DFT results

tetragonal HfO2 (P4_2/nmc) / r2SCAN / theoretical bandgap 5.3 eV; vs expt.: HfO2 (phase not stated): band gap 5.5 eV
monoclinic Ga5InN6 (Cm), +3% strain along [100], no Poisson relaxation / PBE0@PBE / theoretical bandgap 2.8 eV
rhombohedral Ga4In3P7 (R3m), -4.5% equibiaxial strain in (0001), other strain components zero / PBE / theoretical bandgap 0.9 eV
Ti2NbVO8 (Cmm2) / rev-vdW-DF2 / theoretical bandgap 0.0 eV
trigonal ordered VS0.5Se1.5 (P3m1) / HSE03 / theoretical bandgap 0.0 eV
orthorhombic GeSi5 (Pmma), -0.8% axial strain in the [010] direction / HSE06@PBE (remark: doubtful: the k-points may have missed a band edge, or a crossing of bands) / theoretical bandgap 1.1 eV
rhombohedral O3SbTl (R-3) / B3LYP / theoretical bandgap 3.8 eV
trigonal ordered ZnS0.5Se0.5 (P3m1), (0001) biaxial strain, ε = +3% / HSE06 / theoretical bandgap 2.3 eV